DFT results

At the AM05 level, Zr3InN (space group Pm-3m) (-1% uniaxial strain along [001]) shows a volume of 18 Å³/atom.

At the HSE06 level, Mo2NbPtSe8 (space group P2/m) (at 2 GPa) shows a calculated energy band gap of 0.0 eV.

At the PBEsol level, Zn2Ni4HfGe (space group P4/mmm) shows a bulk elastic modulus of 172 GPa.

At the PBEsol level, PbCu3 (space group Pmmn) shows an electronic DOS in a window of about ±0.2 eV centered on the Fermi energy of 0.294 states/eV per atom.

According to SCAN, HfPd8 (space group I4/mmm) has a calculated energy band gap of 0.0 eV.

According to HSEsol, CrMgRbCsH6 (space group P3m1) (AFM stacking of FM (10-10) layers) has a net spin moment of 0.0 μ_B/atom.

According to BLYP, FeNaP (space group P4/nmm) (pressurized to 1.5 GPa) has a calculated energy band gap of 0.0 eV.

According to HSE06, SnCu2S2Se (space group Cmc21) has a calculated E_g^dir of 0.578 eV and a harmonic average of the effective mass of holes over crystal directions of 0.260 m₀.

According to PET-OMat-S (machine-learned potential), BaMoSbO6 (space group P312) has a volume of 16 Å³/atom.

According to LDA (VWN), Li3Ge (space group Fm-3m) has an electronic DOS in a window of about ±0.2 eV centered on the Fermi energy of 0.327 states/eV per atom and an avg. Fermi velocity v_F of 7.622 10⁵ m/s.

At the PBEsol level, Pd5Co (space group R32) (pressurized to 12 GPa) shows a cell parameter a of 4.604 Å, a lattice parameter c of 13.09 Å, a mass density of 12.25 g cm⁻³, an average nearest-neighbor distance of 2.651 Å, a minimum distance from Co to its nearest neighbors of 2.658 Å and a largest Co–ligand distance in the first coordination shell of 2.662 Å.

According to HSE06, Au3W (space group Pmmn) (+1.5% strain applied along the [010] axis) has an electronic DOS in a window of about ±0.2 eV centered on the Fermi energy of 0.799 states/eV per atom, a ΔE vs. the undeformed cell of 1.085 meV per atom and a uniaxial stress σ (positive in tension) of 1.360 GPa.

According to r2SCAN, Al6GaIn3As6Sb4 (space group C2) (+1% strain applied along the [100] axis) has a harmonic average of the effective mass of holes over crystal directions of 0.177 m₀, a ΔE vs. the undeformed cell of 0.543 meV per atom and a uniaxial stress σ (positive in tension) of 0.649 GPa.

According to MACE-MPA-0 (machine-learned potential), Fe4Pt3Mn (space group Pmmm) has a minimum optical phonon frequency ω_min at the Γ point (imaginary modes negative) of 82.54 1/cm.

According to HSE06, Al4Mn (space group I4/m) (remark: doubtful; without LO-TO splitting) has an ω_max(Γ) of 291 1/cm.

At the Stillinger-Weber (force field) level, Hg6S5Te (space group R3) shows a G_H of 21.97 GPa, an aggregate Young's modulus Y (VRH) of 59.08 GPa, a c11 of 94.42 GPa, a c12 of 50.10 GPa, a c13 of 45.41 GPa and a c33 of 98.70 GPa.